NiRu2B2 (P4/mbm) was studied in r²SCAN, where its bulk modulus equals 331 GPa.
Ta4ReRu3 (R-3m) was studied in GGA-PBE, where its bulk modulus equals 258 GPa.
ScCuC (Pnma) was studied in r²SCAN, where its bulk modulus equals 171 GPa.
Within r²SCAN, ZrPtSn (F-43m) is found to have a bulk modulus of 146 GPa.
Ta5Re3Ni4 (P4/mmm) was studied in r²SCAN, where its bulk modulus equals 267 GPa.
Yb3TlH (Pm-3m) was studied in r²SCAN, where its bulk modulus equals 42 GPa.
CsCl-type LaIn was studied in r²SCAN, where its bulk modulus equals 52 GPa.
MgBe2N2 (P-3m1) was studied in GGA-PBE, where its bulk modulus equals 184 GPa.
Li4Eu3GeAs2 (R-3m) was studied in r2SCAN+rVV10, where its bulk modulus equals 39 GPa.
PtZn2In (Cmcm) was studied in r²SCAN, where its bulk modulus equals 80 GPa.
Within r²SCAN, ScRhPt2 (P4/mmm) is found to have a bulk modulus of 216 GPa.
NbS (Pnma) was studied in GGA-PBE, where its bulk modulus equals 148 GPa.
Within r²SCAN, Li3TaO4 (P2/c) is found to have a bulk modulus of 101 GPa.
Within r²SCAN, Th3TlN (Pm-3m) is found to have a bulk modulus of 99 GPa.
Be2B (P-62m) was studied in GGA-PBE, where its bulk modulus equals 158 GPa. In the lab, Be2B (Fm-3m) shows a bulk modulus of 152 GPa (ceramic, contains BeO and BeB2 impurities, some porosity).
Within GGA-PBE, BaSiF6 (R-3m) is found to have a bulk modulus of 50 GPa.